First-principles data

According to a learned potential (on structures that it relaxed and DFT didn't), Fe15O16 (space group P1, No. 1) (ion: Cu, by: interstitial, directions: 1) has a migration barrier for interstitial Cu along the easiest path, by a learned potential of 3.026 eV.
According to a learned potential (on structures that it relaxed and DFT didn't), spinel zinc indate (space group Fd-3m, No. 227) (ion: Cu, by: interstitial, directions: 1) has a migration barrier for interstitial Cu along the easiest path, by a learned potential of 0.30 eV.
According to a learned potential (on structures that it relaxed and DFT didn't), FeVMoO7 (space group P-1, No. 2) (ion: Cu, by: interstitial, directions: 1) has a migration barrier for interstitial Cu along the easiest path, by a learned potential of 1.157 eV.
According to a learned potential (on structures that it relaxed and DFT didn't), melilite-type Ba2MnSi2O7 (ion: Cu, by: interstitial, directions: 1) has a migration barrier for interstitial Cu along the easiest path, by a learned potential of 0.599 eV.
At the a learned potential (on structures that it relaxed and DFT didn't) level, V3Si2O8 (space group Cmce) (ion: Cu, by: interstitial, directions: 1) shows a migration barrier for interstitial Cu along the easiest path, by a learned potential of 0.996 eV.
At the a learned potential (on structures that it relaxed and DFT didn't) level, TiGeO4 (space group Cmmm, No. 65) (ion: Cu, by: interstitial, directions: 1) shows a migration barrier for interstitial Cu along the easiest path, by a learned potential of 0.193 eV.
At the a learned potential (on structures that it relaxed and DFT didn't) level, Ga3SiCN3 (space group Pm, No. 6) (ion: Cu, by: interstitial, directions: 1) shows a migration barrier for interstitial Cu along the easiest path, by a learned potential of 1.229 eV.
According to a learned potential (on structures that it relaxed and DFT didn't), γ-dicalcium silicate (ion: Cu, by: interstitial, directions: 1) has a migration barrier for interstitial Cu along the easiest path, by a learned potential of 0.307 eV.